Computed values

C4H12I6O4Ta2 (P-1) was studied in r2SCAN+D3(BJ), where its ΔH<sub>f</sub> equals -0.75 eV atom⁻¹. Within r2SCAN, AgAu<sub>4</sub>Sb (Cmmm) is found to have a ΔH<sub>f</sub> of 0.05 eV atom⁻¹. Within MACE-MPA-0 (machine-learned potential), Li<sub>2</sub>BeSiTe<sub>4</sub> (I-42m) is found to have a ΔH<sub>f</sub> of -0.48 eV atom⁻¹. Within PBEsol, SnAg<sub>6</sub>Rb<sub>2</sub>Ge (R3m) is found to have a ΔH<sub>f</sub> of 0.04 eV atom⁻¹.